Calculated properties

According to r2SCAN+SOC, neutral interstitial H (H_i) in InSr2As2 [Cc] (calculated in a cell of 30 atoms) has a DOS near EF (about ±0.4 eV) of 0.163 states/eV per atom.
According to hybrid DFT (HSE06), a neutral Sc vacancy (next to 4 Pt and 12 Zn) in Sc3Pt2Zn9 [C2/m] (28-atom cell) has a DOS near EF (about ±0.4 eV) of 0.382 states/eV per atom.
At the DFT-PBEsol level, a neutral C vacancy (Vac_C) in VTa5CN5 [P3m1] (calculated in a cell of 48 atoms) shows a DOS near EF (about ±0.4 eV) of 0.250 states/eV per atom.
According to DFT-PBEsol, PdHfSb [P-62m] has a DOS near EF (about ±0.4 eV) of 0.607 states/eV per atom.
According to BEEF-vdW, Si4CGe3 [P-4m2] has a DOS near EF (about ±0.4 eV) of 0.075 states/eV per atom.
At the DFT (LDA) level, Au3BaGe [C2/m] shows a DOS near EF (about ±0.4 eV) of 0.381 states/eV per atom.
According to DFT (r2SCAN), a Pb dopant on a Ni site (Pb_Ni) in ε-FeSi-type NiSi (Pb doping level: 6.25%) has a DOS near EF (about ±0.4 eV) of 0.322 states/eV per atom.
At the DFT-PBEsol level, a neutral N self-interstitial (N_i) in V3N2 [R-3c] (calculated in a cell of 40 atoms) shows a DOS near EF (about ±0.4 eV) of 0.709 states/eV per atom.